Simulation summary

* Ge1 Si7 in C2/m, Va_Si× defect (site 2 of 5), supercell of 32 atoms, under silicon-rich conditions: PBEsol (remark: doubtful: it includes the strain energy of another functional's geometry) defect formation enthalpy ΔH_f 3.6 eV
* C3 Hf2 Ti1 in P3̄m1, (101̄0) face, 8.3 Å thick: r2SCAN average nearest-neighbor distance ⟨d_NN⟩ 2.125 angstrom, extent of the slab's atomic coordinates along the surface normal 7.072 angstrom, shortest interatomic distance 2.028 angstrom
* Mg2 O3 Zn1 in Immm: PBEsol (remark: doubtful: it includes the strain energy of another functional's geometry) E_f -2.3 eV per atom
* RuNi in R-3m, (10-10) surface, 3.8 Å film: PBE average nearest-neighbor distance ⟨d_NN⟩ 2.474 angstrom, extent of the slab's atomic coordinates along the surface normal 3.023 angstrom, shortest interatomic distance 2.447 angstrom